Calculated properties

LiAlSe2 in Pna21 was studied in the study of doping limits (r²SCAN, against HSE06's band edges), where its n-type doping limit below the conduction band minimum equals 0.82 eV, its p-type Fermi level limit above Ev equals 0.57 eV and its larger of the n-type and p-type doping limits equals 0.82 eV.